First-principles data

crystal & case & theory & remark & result \\
\hline
RhCl3* on CO-precovered Rh(111), 9.9 CO nm⁻² & periodic surface cell of 1.01 square nanometres & rev-vdW-DF2 & this method missed its lab check on clean surfaces & adsorption energy, with more negative values meaning stronger binding -1.94 eV \\
HNMe2 adsorbed on Cu(100), with half a layer of Cl in fourfold hollows (c(2×2)) & coverage 0.99 per nm², intact & r2SCAN+rVV10 in VASP & not checked against measurements & E_ad (negative values indicate attraction to the surface) -0.33 eV \\
PH3 on α-cristobalite SiO2 (101) with 4.9 Si-H groups per square nanometre & coverage 0.61 × 10¹⁴ cm⁻², molecular state & RPBE-D3//r2SCAN+rVV10 & not checked against measurements & E_ad (negative values indicate attraction to the surface) -0.19 eV \\
Co(acac)2 adsorbed on Al/Co-terminated CoAl(110) & acac: acetylacetonate & r2SCAN+rVV10//rev-vdW-DF2 & the same calculation in rev-vdW-DF2 missed its lab check; the energy of spin polarization is rev-vdW-DF2's; the program warned about an electronic state; may be bound too weakly, as this method favours another spin; the slab's lower magnetic state isn't used & adsorption energy, with more negative values meaning stronger binding -3.38 eV \\
CF2 on the clean (001) surface of tetragonal β-Mo2N-type W2N & coverage 0.68 × 10¹⁴ cm⁻², molecular state & vdW-DF2 & the same calculation in r2SCAN+rVV10 missed its lab check; the surface is metastable, as it has a lower form; at best metastable, as a reacted form is lower in r2SCAN+rVV10 & E_ad (negative values indicate attraction to the surface) -2.64 eV \\
acetic acid adsorbed on fluorinated bixbyite In2O3(111), with 10.1 F per nm² & coverage 0.56 × 10¹⁴ cm⁻², molecular state & r2SCAN+rVV10 & not checked against measurements; one of several forms of this termination & E_ad (negative values indicate attraction to the surface) -1.64 eV \\
adsorbed SiH3CH3 on the mixed Ni/Si-terminated (111) surface of NiSi with an ethylcyclopentadienyl (EtCp) precoverage of 1.9 per nm² & periodic surface cell of 1.54 square nanometres & rev-vdW-DF2 & this method missed its lab check on clean surfaces & adsorption energy, with more negative values meaning stronger binding -0.33 eV \\
CH3/PF3-covered tetragonal MoSi2(112) (Si-terminated, 4.0 PF3/nm²) & periodic surface cell of 1.24 square nanometres & rev-vdW-DF2 & this method missed its lab check on clean surfaces; the surface itself rearranges; the layer rearranges into a lower form than its reference; an adsorbed state may be short-lived; the layer has a lower arrangement that the search missed; the search may have missed a lower arrangement of the layer & adsorption energy, with more negative values meaning stronger binding -2.88 eV \\
Ru(EtCp)(dmpd) adsorbed on Ru(0001) precovered with 7.5 CO per nm² & 1.59 nm² cell, dmpd: 2,4-dimethylpentadienyl & RPBE//rev-vdW-DF2 & the same calculation in rev-vdW-DF2 missed its lab check on clean surfaces & adsorption energy, with more negative values meaning stronger binding 2.11 eV; ΔE_ads relative to the clean surface (positive = weaker adsorption) 1.48 eV \\
Al(CH3CH(CH2)CH3)2(MeCp) adsorbed on Al-terminated D023-ZrAl3(110) & - & r2SCAN+rVV10//rev-vdW-DF2 & the same calculation in rev-vdW-DF2 missed its lab check & adsorption energy, with more negative values meaning stronger binding -1.35 eV; formation energy, ΔE_form, using solid Al, CH4 gas and H2 gas as references 11.49 eV \\
Si2Cl6/CoSi(100) adsorption system (Co/Si-terminated, 2.6 CH2CHCH2/nm² preadsorbed) & periodic surface cell of 1.17 square nanometres & rev-vdW-DF2 & this method missed its lab check on clean surfaces; it may split as it lands & adsorption energy, with more negative values meaning stronger binding -1.52 eV \\
HCOOH adsorbed on Ir(211) with an F precoverage of 12.8 nm⁻² & periodic surface cell of 1.09 square nanometres & RPBE//rev-vdW-DF2 & the same calculation in rev-vdW-DF2 missed its lab check on clean surfaces & adsorption energy, with more negative values meaning stronger binding -0.23 eV; ΔE_ads relative to the clean surface (positive = weaker adsorption) 0.25 eV \\
Al(EtCp)Cl2 adsorbed on Al/Ru-terminated RuAl(110) & - & optB88-vdW//rev-vdW-DF2 & the same calculation in rev-vdW-DF2 missed its lab check; an adsorbate's ring lies on the surface, and has nearly left its metal & adsorption energy, with more negative values meaning stronger binding -3.31 eV; ΔE_f [Al(s), CH4(g), HCl(g), H2(g) reference] 1.17 eV \\
SiH2I2 adsorbate on a tetragonal WSi2(112) slab with Si termination and a pre-existing W adlayer of 18.5 atoms nm⁻² & periodic surface cell of 1.24 square nanometres & r2SCAN+rVV10//rev-vdW-DF2 & the same calculation in rev-vdW-DF2 missed its lab check on clean surfaces; an adsorbed state may be short-lived; it may split as it lands; the layer is metastable & adsorption energy, with more negative values meaning stronger binding -2.28 eV \\
TiF4 surface species on the silicon termination of C54-TiSi2(111) with CH3 preadsorbed at an areal density of 8.8 nm⁻² & periodic surface cell of 1.36 square nanometres & optB88-vdW//rev-vdW-DF2 & the same calculation in rev-vdW-DF2 missed its lab check on clean surfaces; the surface itself rearranges; may include a further rebuilding of the surface & adsorption energy, with more negative values meaning stronger binding -0.40 eV; ΔE_ads relative to the clean surface (positive = weaker adsorption) -0.09 eV \\
PH3 on fluorine-treated MgO(111), bridging F density 13.1 nm⁻² & coverage 1.09 × 10¹⁴ cm⁻², molecular state & r2SCAN+rVV10 & not checked against measurements & E_ad (negative values indicate attraction to the surface) -0.14 eV \\
AlI3 on Al/Sc-terminated Al3Sc(111) with preadsorbed acac (2.5 nm⁻²) & 2.03 nm² cell, acac: acetylacetonate & RPBE//rev-vdW-DF2 & the same calculation in rev-vdW-DF2 missed its lab check on clean surfaces; the layer rearranges into a higher form than its reference, and a lower one may exist; an adsorbed state may be short-lived & adsorption energy, with more negative values meaning stronger binding 1.01 eV \\
CH3_ad on the molybdenum (321) facet already bearing Cp ligands at a surface density of 2.4 nm⁻² & periodic surface cell of 1.67 square nanometres & RPBE//rev-vdW-DF2 & the same calculation in rev-vdW-DF2 missed its lab check on clean surfaces; the layer has a lower arrangement that the search missed & adsorption energy, with more negative values meaning stronger binding -1.68 eV \\
Mo(CO)6 adsorbed on 4H-SiC(0001) with monolayer H termination of the top Si atoms & coverage 1.02 × 10¹⁴ cm⁻², molecular state & r2SCAN+rVV10 & not checked against measurements & E_ad (negative values indicate attraction to the surface) -0.29 eV \\
HNMe2 adsorbed on GaN(0001), with three F for every four top Ga atoms & coverage 0.95 × 10¹⁴ cm⁻², molecular state & rev-vdW-DF2//r2SCAN+rVV10 & not checked against measurements; the slab has an unscreened polarization field; a bond of the surface opens & E_ad (negative values indicate attraction to the surface) -2.11 eV \\
acetic acid adsorbed on zinc-blende ZnS(110), with one H2S for each top Zn, a third of them split into SH and H & coverage 0.82 × 10¹⁴ cm⁻², molecular state & ωB97M-V//r2SCAN+rVV10 & not checked against measurements & E_ad (negative values indicate attraction to the surface) -0.72 eV \\
HBr on chlorinated α-Al2O3(0001) exposing 5.1 terminal Cl and 5.1 bridging OH per 100 Å² & coverage 0.73 × 10¹⁴ cm⁻², molecular state & r2SCAN+rVV10 & not checked against measurements & E_ad (negative values indicate attraction to the surface) -0.15 eV \\
AlI adsorbed on Al-terminated θ-CuAl2(001) precovered with 15.7 Al per nm² & 1.46 nm² cell & optB88-vdW//rev-vdW-DF2 & the same calculation in rev-vdW-DF2 missed its lab check on clean surfaces; the surface itself rearranges & adsorption energy, with more negative values meaning stronger binding -1.97 eV; ΔE_ads relative to the clean surface (positive = weaker adsorption) -0.10 eV \\
SiMe2(NMe2)2 adsorbed on θ-TaN(0001), with a full layer of NH in the places of the next N & coverage 1.12 × 10¹⁴ cm⁻², molecular state & r2SCAN+rVV10 in VASP & not checked against measurements; may be in another magnetic state; an idealized termination & E_ad (negative values indicate attraction to the surface) -0.70 eV \\